Simulation summary

formula; symmetry; system; theory; remark; result
cubic diamond (C); -; complex of a substitutional germanium dopant and a substitutional aluminum dopant (Ge_C–Al_C), lowest-energy structure taken separately for each charge; HSE; the pair may not be bound; "defect relaxation volume for q = 0 19.1 Å3; strain derivative of the formation energy in charge state 0 under tensile biaxial strain in the (001) plane -990 meV/%; minimum ∂E_form/∂ε over orientations, uniaxial tension along [110] with lateral relaxation, charge state 0 -604 meV/%; highest slope of formation energy vs. tensile strain among defect orientations, uniaxial stress along [110], charge 0 -376 meV/%"
GaP; -; substitutional silicon impurity at the phosphorus site (Si_P), lowest-energy structure taken separately for each charge; HSE; not checked against measurements; "defect relaxation volume for q = 0 4.6 Å3; strain derivative of the formation energy in charge state 0 under tensile biaxial strain in the (001) plane -29 meV/%; minimum ∂E_form/∂ε over orientations, uniaxial tension along [110] with lateral relaxation, charge state 0 -34 meV/%; highest slope of formation energy vs. tensile strain among defect orientations, uniaxial stress along [110], charge 0 6 meV/%"
B1 TaC; -; fluorine interstitial (Fᵢ), lowest-energy structure on the migration pathway; RPBE; not checked against measurements; V_rel 14.1 Å3
CaF2; Fm-3m; interstitial Sn, in the lowest form on its migration path; GGA-PBEsol; "depends on the cell's size; a rival form or path lies close; not checked against measurements"; defect relaxation volume for q = 0 33.1 Å3
HfZrO₄; Pc; complex of a substitutional tungsten impurity at the hafnium site and a substitutional lanthanum impurity at the zirconium site (W_Hf–La_Zr), alloy with ordered site occupancies, energetically preferred defect structure taken separately for each charge; r²SCAN; not checked against measurements; "defect relaxation volume in charge state -1 at EF = E_VBM 11.6 Å3; Ω_rel for q = -1 with EF at the conduction-band minimum 9.6 Å3"
cubic Y₂O₃; -; complex of a substitutional aluminum impurity at the yttrium site and a substitutional aluminum impurity at the yttrium site (Al_Y–Al_Y), lowest-energy structure taken separately for each charge; r²SCAN; not checked against measurements; "defect relaxation volume in charge state -1 at EF = E_VBM -22.6 Å3; Ω_rel for q = -1 with EF at the conduction-band minimum -27.0 Å3"
zinc-blende ZnS; F4̄3m; manganese interstitial (Mnᵢ), lowest-energy structure on the migration pathway; HSE; not checked against measurements; "defect relaxation volume in charge state +2 at EF = E_VBM 25.7 Å3; Ω_rel for q = +2 with EF at the conduction-band minimum 46.0 Å3"
zircon-type ZrSiO₄; -; antimony interstitial (Sbᵢ), lowest-energy structure on the migration pathway; GGA-PBEsol; not checked against measurements; "defect relaxation volume in charge state +3 at EF = E_VBM 23.8 Å3; Ω_rel for q = +3 with EF at the conduction-band minimum 36.2 Å3"
monoclinic ZrO2; P21/c; Cl on O's site next to Ge on Zr's site, in its lowest form at each charge; r²SCAN; not checked against measurements; "defect relaxation volume in charge state -1 at EF = E_VBM 9.8 Å3; Ω_rel for q = -1 with EF at the conduction-band minimum 9.7 Å3; sensitivity of the defect formation energy to biaxial tensile strain in the (001) plane, charge state -1, electron chemical potential at the VBM -267 meV/%; first derivative of the defect formation energy with respect to tensile strain, [100] uniaxial stress, q = -1, Fermi level pinned at the top of the valence band -45 meV/%"
alpha-quartz SiO₂; -; complex of the sodium interstitial and a substitutional boron impurity at the silicon site (Naᵢ–B_Si), lowest-energy structure taken separately for each charge; DD-r2SCAN; not checked against measurements; "defect relaxation volume for q = 0 -2.1 Å3; strain derivative of the formation energy in charge state 0 under tensile biaxial strain in the (001) plane -23 meV/%; minimum ∂E_form/∂ε over orientations, uniaxial tension along [100] with lateral relaxation, charge state 0 -35 meV/%; highest slope of formation energy vs. tensile strain among defect orientations, uniaxial stress along [100], charge 0 35 meV/%"
TaN; P-6m2; S trapped at a vacancy of Ta, S next to 2 N; r²SCAN; rough, from a coarse k-mesh; V_rel 2.1 Å3
monoclinic HfO₂; -; complex of a substitutional silicon impurity at the hafnium site and a substitutional sulfur impurity at the oxygen site (Si_Hf–S_O), lowest-energy structure taken separately for each charge; HSE; not checked against measurements; "defect relaxation volume for q = 0 8.3 Å3; strain derivative of the formation energy in charge state 0 under tensile biaxial strain in the (001) plane 12 meV/%; slope of defect formation energy vs. axial tensile strain, uniaxial stress in the [100] direction, q = 0 -30 meV/%"